Calculated properties

| Compound | Symmetry | Case | Theory | V/N [Å3/atom] |
|---|---|---|---|---|
| ordered AlP$_{0.8}$Sb$_{0.2}$ | R3m | +1.5% uniaxial strain along [0001] | HSE06 | 22 |